Crystal & Case & Functional & Remark & Result \\
\hline
O-atom loss on electron ionization of gaseous TaO2Br (products: TaOBr⁺ + O + 2 e⁻) & - & CCSD(T)//ωB97X-D3(BJ) & not checked against measurements & thermochemical threshold energy at 0 K 14.82 eV \\
clean m-HfO2(001) & surface Hf atom (bonded to 6 O; 0.9 Å below the adsorbate-free surface's top heavy atom) beside reacted MeOH (split into CH3O (on Hf) and H (on O)), 0.95 nm⁻² coverage & r2SCAN+rVV10 & the surface is metastable, as it has a lower form; other products may be lower & shortest bond length Hf-O 2.04 Å; longest bond length Hf-O 2.22 Å \\
gas-phase oxidative addition of H2 to Pt(CH3)2(CO) to form PtH2(CH3)2(CO) & - & ωB97X-D3(BJ) & a species has a lower, rearranged form; a species is a high-lying triplet, not what would really form & reaction entropy at 298 K and 1 bar -97.4 J/(mol K); zero-point contribution to the reaction enthalpy 9.7 kJ/mol \\
2×1-reconstructed (100) face of silicon with each row consisting of identically oriented NH2–Si–Si–H dimers & band of the rock of CH3 bonded to Si (the 3rd highest in wavenumber of 3 such; 2 modes per cell) at the reacting site after the step N-H* + SiMe3(NMe2) → N-SiMe3* + HNMe2, simulation cell of 1.2 nm² & GGA-PBEsol & not checked against measurements; the product may have lower forms & infrared intensity (per cell, field normal to the surface) 0.1 km/mol \\